Calculated properties

Within DD-PBE0 on HSE06 geometries, Ir_Ga in α-gallium(III) nitride (charge -1, spin 3/2, about C3v symmetry, nucleus: Ga with 4 N at 1.93 to 1.95 Å, 6.38 Å from the atom with the most spin, mean of 6 alike) (remark: the isotropic part lacks core polarization) is found to have a gallium-69 contact hyperfine constant of 2.69 MHz and a Ga-69 dipolar hyperfine constant A_dip (A∥ = A_iso + 2A_dip) of 0.16 MHz.